Simulation summary

Ge2S3Se [Cm]; rVV10; lowest optical-branch frequency at the BZ center (negative for an imaginary mode): 70.49 cm⁻¹
Ca₃LaRh₄Sn₈ [Cm, No. 8]; DFT (r2SCAN); DOS within ~0.4 eV of E_F: 0.388 states/eV per atom
Ta₉Cu [Cmmm, No. 65], at the lattice parameters of V₉Cu; DFT (r2SCAN); mean NN distance: 2.488 Å; average of the 14 shortest interatomic distances from the Ta site: 2.760 Å
MgZn2F6 [P-31m]; DFT (PBEsol); C33: 116.8 GPa; C44: 54.69 GPa; ν (Hill average): 0.318; polycrystalline longitudinal elastic wave velocity v_l: 5.931 km s⁻¹; transverse sound velocity v_t of the polycrystalline aggregate: 3.062 km s⁻¹; Debye characteristic temperature from elastic data: 456.5 K
CrFBr2 [Immm]; HSE12; magnetization M: 0.8 μ_B/atom
ZrMoCrN₃ [Imm2, No. 44]; hybrid DFT (HSE06); calculated bandgap: 0.0 eV
MgIn2S3 [P-3m1], on the lattice of MgY2S3; hybrid DFT (HSE06); DOS within ~0.2 eV of E_F: 0.297 states/eV per atom
MgLaZn2In [F222], F222 order; MACE-MPA-0 (machine-learned potential); bulk elastic modulus: 58 GPa